DFT results

With DFT (PBEsol), we obtain for cubic Ir1 Mo1 Ta1 Ti1 (F-43m, #216) (remark: without LO-TO splitting) a top optical phonon of 250 cm-1. With vdW-DF3-opt1, we obtain for cubic titanium trialuminide (remark: without LO-TO splitting) a top optical phonon of 348 cm-1. With DFT (PBEsol), we obtain for NaAlS2 (P-3m1) (remark: without LO-TO splitting) a top optical phonon of 449 cm-1. Calculations on Zn3Pb3Se5Te (P3m1) (on the lattice of Zn3Hg3Se5Te) with DFT (PBEsol) (remark: without LO-TO splitting) yield a top optical phonon of 228 cm-1. With PET-OMat-S (machine-learned potential), we obtain for monoclinic Cr1 F5 Li2 O1 (Cm, #8) (using the Li2MoOF5 cell parameters) (remark: without LO-TO splitting) a top optical phonon of 899 cm-1. With DFT (PBEsol), we obtain for trigonal Ga4 N3 P1 (P3m1, #156) (remark: without LO-TO splitting) a top optical phonon of 644 cm-1. With PET-OMAD-S (machine-learned potential), we obtain for InAl3Sb4 (Cm) (remark: without LO-TO splitting) a top optical phonon of 316 cm-1. With DFT (PBEsol), we obtain for cubic Co1 In1 Rh2 (Fm-3m, #225) (remark: without LO-TO splitting) a top optical phonon of 217 cm-1.